Simulation summary

h-boron nitride (P6_3/mmc), Al atom occupying a B lattice site next to an Al atom occupying a B lattice site, at the measured lattice, charge +1, spin 1/2, about C2 symmetry, nucleus: N with 1 B at 1.41 Å and 2 Al at 1.80 Å, with the most spin by HSE06 -> isotropic ¹⁴N hyperfine coupling a 21.6 MHz, axial ¹⁴N hyperfine coupling b (A∥ = a + 2b) 35.0 MHz, quadrupole coupling eQVzz/h of ¹⁴N 4.34 MHz, field-gradient asymmetry η 0.07, net spin on the atom (in its Voronoi cell) 0.692 electrons, net s spin on the atom (in its PAW sphere) 0.017 electrons
wurtzite AlN (P63mc), Mg on Al's site next to Zr on Al's site, charge +1, spin 1/2, about Cs symmetry, nucleus: N with 4 Al at 1.89 Å, 2.89 Å from the atom with the most spin, mean of 2 alike by DD-PBE0 on HSE06 geometries -> isotropic ¹⁴N hyperfine coupling a 2.57 MHz, axial ¹⁴N hyperfine coupling b (A∥ = a + 2b) 3.43 MHz, quadrupole coupling eQVzz/h of ¹⁴N 0.40 MHz, net spin on the atom (in its Voronoi cell) 0.061 electrons
alpha-gallium nitride, Be atom occupying a Ga lattice site next to an In atom occupying a Ga lattice site, charge 0, spin 1/2, about C1 symmetry, nucleus: N with 4 Ga at 1.95 Å, 2.99 Å from the atom with the most spin by HSE06 -> isotropic ¹⁴N hyperfine coupling a 4.29 MHz, axial ¹⁴N hyperfine coupling b (A∥ = a + 2b) 2.56 MHz, quadrupole coupling eQVzz/h of ¹⁴N 0.23 MHz, field-gradient asymmetry η 0.49, net spin on the atom (in its Voronoi cell) 0.044 electrons, net s spin on the atom (in its PAW sphere) 0.002 electrons
β-silicon nitride, interstitial Rh, charge -2, spin 1/2, about C3h symmetry, nucleus: N with 3 Si at 1.73 to 1.78 Å and 1 Rh at 2.55 Å, 2.55 Å from the atom with the most spin, mean of 3 alike by PBEsol on HSE06 geometries (remark: this charge is never the stable one) -> isotropic ¹⁴N hyperfine coupling a 14.3 MHz, axial ¹⁴N hyperfine coupling b (A∥ = a + 2b) 2.66 MHz, quadrupole coupling eQVzz/h of ¹⁴N -1.45 MHz, net spin on the atom (in its Voronoi cell) 0.055 electrons
disilicon dinitride oxide (Si2N2O) (Cmc2_1), P atom occupying a Si lattice site next to a P atom occupying a Si lattice site, charge +1, spin 1/2, about C1 symmetry, nucleus: N with 1 P at 1.66 Å and 2 Si at 1.75 to 1.76 Å, 4.69 Å from the atom with the most spin by PBEsol on HSE06 geometries (remark: this charge is never the stable one) -> isotropic ¹⁴N hyperfine coupling a 5.07 MHz, axial ¹⁴N hyperfine coupling b (A∥ = a + 2b) 1.47 MHz, quadrupole coupling eQVzz/h of ¹⁴N -2.88 MHz, net spin on the atom (in its Voronoi cell) 0.026 electrons
anatase (titanium dioxide), N atom occupying an O lattice site next to an Y atom occupying a Ti lattice site, charge -1, spin 1/2, about C2v symmetry, nucleus: N with 2 Ti at 1.97 Å and 1 Y at 2.34 Å, part of the defect and with the most spin by DD-PBE0 on HSE06 geometries (remark: this charge is never the stable one) -> isotropic ¹⁴N hyperfine coupling a 16.6 MHz, axial ¹⁴N hyperfine coupling b (A∥ = a + 2b) 35.8 MHz, quadrupole coupling eQVzz/h of ¹⁴N 5.69 MHz, net spin on the atom (in its Voronoi cell) 0.841 electrons